Simulation summary

Q: What does DFT (PBEsol) give for K3Na3Bi2 in P3m1?
A: The lowest optical phonon at the zone centre (negative if imaginary) is 30.31 cm⁻¹.

Task: estimate the r²SCAN+rVV10 result for a (110)-oriented surface of V$_{3}$Ru$_{2}$ in P4/mmm, tetragonal (8.4 Å thin film).
Answer: work function 4.8 eV

Q: What does r²SCAN+SOC give for Sn substituting for Tl in Li3Tl in Fm-3m (1 in 8) (remark: doubtful: it includes the strain energy of another functional's geometry)?
A: The substitution energy is -0.6 eV.

Q: What does DFT (PBEsol) give for neutral V$_{\mathrm{In}}$ (next to 2 As and 2 Sb) in In$_{2}$Ga$_{3}$AsSb$_{4}$ in Imm2, orthorhombic (30-atom cell, chemical potentials of the pure elements)?
A: The formation energy is 2.3 eV.